DFT results

Task: estimate the r²SCAN result for the (112) surface of TiGeSb (space group P4/nmm).
Answer: surface energy per unit area 1.17 J m-2

Task: estimate the r²SCAN result for a GaInO3(120) slab (space group Pna21).
Answer: surface energy per unit area 1.32 J m-2

Task: estimate the r²SCAN result for a BaCaFLaO4Zn(101) slab (space group Fmmm).
Answer: surface energy per unit area 0.90 J m-2

Task: estimate the r²SCAN result for the (001) surface of BaGd2O4 (space group Pnma).
Answer: surface energy per unit area 0.85 J m-2

Task: estimate the r²SCAN result for a Be2GdHg16LiSe20(001) slab (space group P-4).
Answer: surface energy per unit area 0.24 J m-2

Q: What does r2SCAN+rVV10 give for a CeO4Th(10-13) slab (space group P63mc) (remark: may be polar)?
A: The surface energy per unit area is 1.64 J m-2.

Q: What does r2SCAN+rVV10 give for the (001) surface of Be2HfZrTe2 (space group P21/m)?
A: The surface energy per unit area is 0.22 J m-2.

Q: What does r²SCAN give for the (112) surface of Ti2Co2GeTe (space group P-4m2) (no spin)?
A: The surface energy per unit area is 1.89 J m-2.

Task: estimate the r²SCAN result for a Hf3NRe3(110) slab (space group Fd-3m).
Answer: surface energy per unit area 2.82 J m-2

Q: What does r2SCAN+rVV10 give for a CaIn2N4Sn(120) slab (space group Pmn21)?
A: The surface energy per unit area is 1.52 J m-2.

Q: What does r2SCAN+rVV10 give for a CdCl4ITl3(113) slab (space group C2/m)?
A: The surface energy per unit area is 0.23 J m-2.

Task: estimate the r²SCAN result for the (110) surface of MgGeN2 (space group I-42d).
Answer: surface energy per unit area 1.94 J m-2

Q: What does r²SCAN give for a nickel(II) chromate(010) slab (space group Cmcm)?
A: The surface energy per unit area is 0.77 J m-2.

Task: estimate the r2SCAN+rVV10 result for a trisodium arsenide(21-30) slab (space group P63cm).
Answer: surface energy per unit area 0.48 J m-2

Task: estimate the r²SCAN result for an Ag5MnSb2(102) slab (space group Pmm2).
Answer: surface energy per unit area 0.52 J m-2

Task: estimate the r²SCAN result for a triiron silicide(211) slab (space group Pm-3m).
Answer: surface energy per unit area 2.27 J m-2

Q: What does r²SCAN give for a Cu8P12Ti7W(001) slab (space group Pm)?
A: The surface energy per unit area is 0.92 J m-2.

Q: What does r2SCAN+rVV10 give for a GeIn2P4Zn(103) slab (space group I-42m)?
A: The surface energy per unit area is 1.01 J m-2.

Q: What does r²SCAN give for a CaHg2Pd9(116) slab (space group I4/mmm)?
A: The surface energy per unit area is 1.16 J m-2.

Task: estimate the r2SCAN+rVV10 result for a NSTa3W(001) slab (space group P4mm).
Answer: surface energy per unit area 0.89 J m-2

Task: estimate the r2SCAN+rVV10 result for a rubidium perrhenate(100) slab (space group Pnma).
Answer: surface energy per unit area 0.36 J m-2

Task: estimate the r2SCAN+rVV10 result for an AgBi5Ni4(401) slab (space group Cmcm) (no spin).
Answer: surface energy per unit area 0.90 J m-2

Q: What does r2SCAN+rVV10 give for an AlIS(120) slab (space group Pca21)?
A: The surface energy per unit area is 0.22 J m-2.

Q: What does r²SCAN give for the (100) surface of Ni3InN (space group Pm-3m) (no spin)?
A: The surface energy per unit area is 1.29 J m-2.